| formula | symmetry | case | theory | remark | binding energy E_b between the vacancy and the Ar interstitial (zero-point vibrations omitted, positive if binding is favourable) [eV] | interstitial Ar–vacancy binding energy including zero-point energy (positive = attractive) [eV] |
|---|---|---|---|---|---|---|
| Ti2AlC | P63/mmc | Ar trapped at a vacancy of C, Ar next to 6 Ti | r2SCAN meta-GGA | not checked against measurements | 0.39 | 0.38 |